compound & symmetry & system & theory & remark & result & experiment \\
\hline
trigonal Al$_2$Au$_2$LaZn & P$\bar{3}$m1 & - & r2SCAN+D3(BJ) & - & density of states within about 0.2 eV of the Fermi level 0.474 states/eV per atom; Drude plasma energy (mean over directions) 5.148 eV; Drude plasma energy (in the basal plane) 5.737 eV; Drude plasma energy (along c) 3.700 eV; resistivity times mean free path, ρλ (mean over directions) 12.56 10⁻¹⁶ Ω m²; resistivity times mean free path, ρλ (in the basal plane) 10.68 10⁻¹⁶ Ω m² & - \\
Sr2Au3Ga & Pmm2 & - & PBEsol & - & density of states within about 0.2 eV of the Fermi level 0.574 states/eV per atom; shear modulus (Hill average) 19.78 GPa; Young's modulus (Hill average) 53.19 GPa; Poisson's ratio (Hill average) 0.344; longitudinal speed of sound in a polycrystal 2.965 km/s; transverse speed of sound in a polycrystal 1.445 km/s & - \\
orthorhombic B$_2$Mo & Pmmn & - & HSE06 & - & density of states within about 0.2 eV of the Fermi level 0.168 states/eV per atom; shear modulus (Hill average) 241.1 GPa; Young's modulus (Hill average) 574.5 GPa; Poisson's ratio (Hill average) 0.192; longitudinal speed of sound in a polycrystal 9.537 km/s; transverse speed of sound in a polycrystal 5.890 km/s & B2Mo (phase not stated): Young's modulus 569 GPa \\
TaGe2 & I4/mmm & - & HSE06 & - & density of states within about 0.2 eV of the Fermi level 0.221 states/eV per atom; mean Fermi velocity 9.691 10⁵ m/s & - \\
KRh2P2 & I4/mmm & - & HISS & - & density of states within about 0.2 eV of the Fermi level 0.198 states/eV per atom & - \\
D022 VPd3 & I4/mmm & -1% biaxial strain in the (001) plane & optB88-vdW & - & density of states within about 0.2 eV of the Fermi level 0.848 states/eV per atom; mean Fermi velocity 2.996 10⁵ m/s; spin polarisation near the Fermi level 30.37 %; largest spin moment on one atom 0.574 μB & - \\
CrIr5 & Cmmm & on the lattice of CrCu5 & HSEsol & - & density of states within about 0.2 eV of the Fermi level 0.532 states/eV per atom & - \\
rhombohedral MoO$_6$Ta$_3$ & R3 & - & r2SCAN+D3(BJ) & - & density of states within about 0.2 eV of the Fermi level 0.531 states/eV per atom & - \\
tetragonal AuPd$_2$Pt & P4/mmm & - & r2SCAN+rVV10 & - & density of states within about 0.2 eV of the Fermi level 1.119 states/eV per atom; mean Fermi velocity 3.509 10⁵ m/s & - \\
MnFePtAl & F-43m & - & MS0 & - & density of states within about 0.2 eV of the Fermi level 0.574 states/eV per atom; mean Fermi velocity 2.060 10⁵ m/s; spin polarisation near the Fermi level 96.16 %; largest spin moment on one atom 3.220 μB & - \\
CaAu5 & P6/mmm & - & MS-B86bl & - & density of states within about 0.2 eV of the Fermi level 0.313 states/eV per atom & - \\
cubic Cu$_4$LiTi & F$\bar{4}$3m & with the lattice vectors of LiZrCu$_4$ & LAK & - & density of states within about 0.2 eV of the Fermi level 0.712 states/eV per atom & - \\
tetragonal FeLa$_3$Sb & P4mm & - & HISS & - & density of states within about 0.2 eV of the Fermi level 0.618 states/eV per atom & - \\
orthorhombic CNNbTa & Pmm2 & with the lattice vectors of TaWCN & PBEsol & - & density of states within about 0.2 eV of the Fermi level 0.482 states/eV per atom; mean Fermi velocity 4.058 10⁵ m/s; Drude plasma energy (mean over directions) 4.747 eV; resistivity times mean free path, ρλ (mean over directions) 10.05 10⁻¹⁶ Ω m² & - \\
trigonal AuNiPdSn$_2$ & P3m1 & under biaxial strain of -0.5% in the (10$\bar{1}$0) plane & r²SCAN & - & density of states within about 0.2 eV of the Fermi level 0.376 states/eV per atom; energy relative to the unstrained cell 0.262 meV/atom; mean in-plane stress, positive in tension -0.381 GPa & - \\
tetragonal Mn$_2$ScSi$_2$ & I4/mmm & - & r²SCAN & - & density of states within about 0.2 eV of the Fermi level 0.539 states/eV per atom; spin polarisation near the Fermi level -21.78 %; largest spin moment on one atom 2.360 μB & - \\
rhombohedral C$_2$MoZr & R3m & - & PBEsol & - & density of states within about 0.2 eV of the Fermi level 0.090 states/eV per atom & - \\
MnO & P42/mmc & - & PBEsol+SOC & not the ground state & density of states within about 0.2 eV of the Fermi level 0.588 states/eV per atom; largest spin moment on one atom 3.091 μB; largest orbital moment on one atom, in size 0.019 μB & MnO (Fm-3m): ordered moment 5 μB (for Mn, neutron diffraction) \\
tetragonal ordered BaGa$_{0.5}$Al$_{3.5}$ & P$\bar{4}$m2 & - & revTPSS & doubtful & density of states within about 0.2 eV of the Fermi level 0.237 states/eV per atom & - \\
rhombohedral Au$_3$Sr & R$\bar{3}$m & - & HSE06 & - & density of states within about 0.2 eV of the Fermi level 0.268 states/eV per atom; mean Fermi velocity 9.012 10⁵ m/s & - \\
tetragonal AuV & P4/nmm & with the lattice vectors of TiAu & HISS & doubtful: the cell isn't fully relaxed & density of states within about 0.2 eV of the Fermi level 0.338 states/eV per atom; spin polarisation near the Fermi level 35.31 %; largest spin moment on one atom 2.440 μB & - \\
tetragonal Al$_4$Mo & I4/m & - & vdW-DF2 & - & density of states within about 0.2 eV of the Fermi level 0.510 states/eV per atom & - \\
orthorhombic CNVW$_3$ & Imm2 & (010) biaxial strain, ε$_∥$ = +3%, ε$_⊥$ = 0 & rev-vdW-DF2 & - & density of states within about 0.2 eV of the Fermi level 0.443 states/eV per atom & - \\
monoclinic Ge$_2$Si$_2$VW & Cm & - & WC & - & density of states within about 0.2 eV of the Fermi level 0.350 states/eV per atom & - \\